Si vacancy near the interface of nitrided SiO2 on 4H-SiC(11-20), 2.2 Å into the 4H-SiC from interface 1 by TASK (remark: one site in one model; a metastable level in HSE06; a broken-symmetry spin state; the same calculation in HSE06 missed its lab check) => transition level above valence band of 4H-SiC (-1/-2) 1.80 eV